First-principles data

With DFT-r2SCAN, we obtain for hole self-trapping in orthorhombic Sc2W3O12 a polaron binding energy of 0.59 eV, an energy level above the valence band maximum of 1.53 eV, a lattice distortion energy of 0.94 eV and a hopping activation energy Ea of 0.25 eV.
With r2SCAN with HSE06 band edges, we obtain for Al_Hf in CuInHfS4 (Imma) (at the chemical potential limit most favorable to the defect) an E_form (EF at midgap) of 0.47 eV.
With r2SCAN+rVV10, we obtain for the C12H12CdI2N6 (11-1) surface (P-1) (terminated by 2 H over 2 H and C2I) an azimuthally averaged tensile surface stress of 0.1 N/m.
Calculations on H_i in δ′-SrSiO3 with r2SCAN with HSE06 band edges yield an ε(-/+) − Ev of 4.35 eV and an Ec − ε(-/+) of 2.16 eV.